Simulation summary

Crystal; Symmetry; Functional; Remark; Result
tetragonal AlCuV; I4mm, no. 107; DFT-r2SCAN; -; volume per atom 13.1 A^3/atom
cubic GaGd₃C; Pm3̄m, no. 221; DFT-HSE06; without LO-TO splitting; highest-frequency Γ mode without LO–TO splitting 272 cm^-1